compound; space group; functional; formation energy [eV/atom]
Th2Ru; I4/mcm, #140; DFT-PBEsol; -0.30
Na2TiWO6; P31c, #159; DFT-HSE06; -2.44
YThSe2; R-3m, #166; DFT-PBEsol; -1.72
Ti3O4(OH)4; C2, #5; DFT-r2SCAN; -2.35